With DFT (r2SCAN), we obtain for TaSe3 in P21/m a solar absorptivity of a planar surface of 57 %, a T<sub>vis</sub> (daylight, 200 nm thick film) of 1 %, an optical reflectance for 633 nm light of 39 %, a plasmonic FOM (−Re ε/Im ε) at 633 nm of 0.00 and a ΔR between polarizations at 633 nm of 40 points.

With DFT (r2SCAN), we obtain for Cd<sub>2</sub>Rb<sub>3</sub>Cl<sub>7</sub> in I4/mmm a clamped-ion dielectric permittivity ε(∞) of 2.82.

Calculations on Mg2PdPt4Zn3 in Pmmm with DFT (r2SCAN) yield a volumetric mass density of 12.87 g cm⁻³, a formation energy ΔE<sub>cp</sub> relative to the most competing phases of 4 meV per atom, a cohesive energy of 4.21 eV per atom and a DOS(E<sub>F</sub>) of 0.19 per eV per atom.

Calculations on IrTe<sub>6</sub>I<sub>3</sub> in R-3c with r2SCAN+D4, averaged at 300 K yield a ⟨m<sub>h</sub>*⟩ of 0.48 m₀.

With DFT (PBE), we obtain for LaNaGeI<sub>3</sub>Br<sub>3</sub> in P3 an E<sub>form</sub> of -1.22 eV per atom.

Calculations on calcite-type InBO3 in R-3c with DFT (r2SCAN) yield a theoretical direct band gap of 4.04 eV.

With a learned potential, Reuss's bound at 300 K, on a structure that the potential relaxed and DFT didn't, we obtain for LuY2Tc in Pnma a K<sub>R</sub> (300 K, MLIP) of 62.8 GPa.

Calculations on In<sub>6</sub>Cd<sub>4</sub>Rb<sub>3</sub> in I4/mmm with r2SCAN+rVV10 yield a volume per atom of 34.0 Å3/atom.